{"compound": "CH3O-precovered (7.8 nm⁻²), Si-terminated NbSi2(10-12) with adsorbed SiH3SiH2", "system": "slab cell with a surface area of 1.53 nm²", "method": "rev-vdW-DF2", "remark": "the surface itself rearranges; an adsorbed state may be short-lived", "nearest surface Nb distance from adsorbate Si [Å]": 2.70, "shortest Si-Si bond length at the adsorbate/surface interface [Å]": 2.83, "max. Si-H bond length (adsorbate) [Å]": 1.51, "adsorbate Si–Si bond length [Å]": 2.38}